Computed values

| Formula | Space group | Case | Functional | Remark | Ionization potential (IP) [eV] |
|---|---|---|---|---|---|
| In3AlP4 | P-43m | (100) surface, ending in half a plane of In over 2 P, from the bulk band edges | DFT-r2SCAN | - | 5.04 |
| Ag2PdN4O8 (001) surface | P21/c, No. 14 | O (out of AgN2O) termination above O, AgN2 (out of AgN2O) and 3 O, from the bulk band edges | DFT-HSE06 | - | 7.49 |
| brownmillerite-type Al2Ca2O5 (110) surface | - | a half-occupied layer of Al termination above CaO, from the bulk band edges | DFT-HSE06 | - | 4.82 |
| BaHf(PO4)2 | C2/m | (11-2) surface, ending in O over O, O and PO, from the bulk band edges | DFT-r2SCAN | - | 7.89 |
| orthorhombic TiLa2O5 (001) surface | - | O termination above La, from the bulk band edges | DFT-HSE06 | - | 6.05 |
| ordered BaHf0.25Ti0.75O3 (110) surface | I4mm, No. 107 | a half-occupied layer of O termination above Ba2Ti2O2, from the bulk band edges | DFT-HSE06 | - | 6.78 |
| WHoB4 (010) surface | Pbam, No. 55 | B termination above B and Ho, from the bulk band edges | DFT-r2SCAN | 4f levels left out | 4.54 |
| Al4Sc2Sr6O15 (201) surface | C2, No. 5 | O (out of SrAlO) termination above SrO, SrAl (out of SrAlO) and O, from the bulk band edges | DFT-r2SCAN | - | 6.34 |
| monoclinic BaBiO3 | C2/m | (20-1) surface, ending in half a plane of Bi over O, from the bulk band edges | DFT-r2SCAN | - | 3.34 |
| AlRhO3 | P63/mmc | (0001) surface, ending in half a plane of AlO over O, from the bulk band edges | DFT-r2SCAN | - | 6.05 |
| SnGa2O4 (010) surface | Ama2, No. 40 | Sn termination above 2 O, from the bulk band edges | DFT-r2SCAN | - | 5.91 |
| WY2Ba3O9 (10-11) surface | P-3m1, No. 164 | Y termination above 2 O, from the bulk band edges | DFT-HSE06 | - | 4.47 |